Computed values

formula  functional  remark  static dielectric constant
amorphous Y0.52Hf0.27La0.16Ta0.05O1.69  r2SCAN  a learned potential made the glass  21.1
amorphous Hf0.54Ta0.3Nb0.16O2.23  r2SCAN  a learned potential made the glass  20.4